Calculated properties

DFT-r2SCAN run on F6 K3 Pd1 (space group P2_1/c) finished: bulk modulus B_0 = 38 GPa
DFT-r2SCAN run on Ag2 Ba1 Ge1 Sn1 (space group I4mm) finished: bulk modulus B_0 = 59 GPa
DFT-r2SCAN run on Y3 Zr1 (space group P-6m2) finished: bulk modulus B_0 = 50 GPa
r²SCAN+rVV10 run on Se2 Si1 (space group P2_1/c) finished: bulk modulus B_0 = 15 GPa